MACE-MPA-0+D3(BJ) (machine-learned potential) predicts that In-site Bi (BiIn) in WZ InAs (1/18 substitution) has a substitution energy of 1.3 eV.

r²SCAN gives Pt-site Zn (ZnPt) in Ni5PtCoFe in P4/mmm (1/4 substitution) a substitution energy of 0.0 eV.

r2SCAN+rVV10 predicts that Ag-site Zn (ZnAg) in AgAu6 in P4/mmm (1/4 substitution) (remark: doubtful) has a substitution energy of -0.3 eV.

HSE06 gives Bi-site Sb (SbBi) (site 1 of 2) in BiInNi2 in P-6m2 (1/9 substitution) (remark: doubtful: it includes the strain energy of another functional's geometry) a substitution energy of -0.7 eV.